Simulation summary

compound  system  functional  remark  passivation reaction energy (negative if exothermic) exchanging atoms with grey As and Si (Fermi level at mid-gap of 4H-SiC) [eV]
Si dangling bond (backed by three C) with As in place of the Si near the interface of nitrided SiO2 on the polar faces of 4H-SiC  0.7 Å inside 4H-SiC at interface 1 with nitrided SiO2 (Si face, (0001))  HISS  one site in one model; not checked against measurements  0.05